[DFT-PBE] tetragonal Mo5Si3 (I4/mcm): crystallographic density Dx = 8.12 g/cc, energy relative to the most stable decomposition products = -28 meV atom⁻¹, crystal binding energy relative to isolated atoms = 6.05 eV per atom, total DOS at the Fermi energy = 0.55 per eV per atom [experiment: density = 8.24 g/cm³ (tetragonal)]